[hybrid DFT (HSE06)] Hg4ZnSe4Te(100) surface in Imm2, slab thickness = 8.6 Å: electron affinity = 4.42 eV
[DFT (r2SCAN)] Pb6SeTe5 in Pmmm, neutral Pb vacancy (site 1 of 4), 24-atom cell, from the pure elements: formation energy = 2.32 eV
[N12] LaPdAuGe2 in P4/nmm, (100) surface, 6.6 Å film (remark: doubtful: it includes the strain energy of another functional's geometry): surface energy = 1.16 J/m²
[DFT (PBEsol)] HfSnGe2O8 in Cmmm (remark: without LO-TO splitting): highest zone-center phonon = 792 cm⁻¹
[HSE12+SOC] HfNbTi2C4 in P-1: density of states within about 0.4 eV of the Fermi level = 0.160 states/eV per atom
[BEEF-vdW] CrMn2Co in Fm-3m, Fe_Co, on 1 of 8 sublattice sites (remark: doubtful): density of states within about 0.4 eV of the Fermi level = 0.529 states/eV per atom, spin polarisation near the Fermi level = 35.23 %, net spin moment of the cell = 38.77 μB, largest spin moment on one atom = 2.888 μB
[r²SCAN+D3(BJ)] Nb2CSe2 in P-3m1, N_C, with 25% nitrogen: lattice constant a = 3.323 Å, lattice constant c = 8.995 Å, change in volume per atom = -0.060 %
[DFT (PBEsol)] Si3CGe2 in P3m1, (11-20) surface, 5.5 Å film: computed band gap = 0.00 eV